According to PBEsol+DMFT, PbMn2F6 in P-31m has a maximum dynamically screened moment of a d shell in the paramagnetic state of 4.917 μB and a largest instantaneous d-shell moment m<sub>inst</sub> of 4.925 μB.

At the GGA-PBEsol level, Fe<sub>5</sub>SbAs<sub>3</sub> in Imm2, #44 shows a maximum distance from Sb to its first-shell neighbors of 2.592 Å.

At the SevenNet-l3i5+D3(BJ) (machine-learned potential) level, Si<sub>6</sub>H<sub>16</sub>O<sub>4</sub>P<sub>2</sub> in P-1, #2 shows a formation energy from the elements of -0.48 eV per atom.

At the r²SCAN level, Ag<sub>3</sub>Sn in P6<sub>3</sub>/mmc, #194 (biaxially strained by +1.6% in the (10-10) plane) (remark: doubtful) shows a near-Fermi-level density of states (DOS, window half-width ≈ 0.2 eV) of 0.266 states/eV per atom.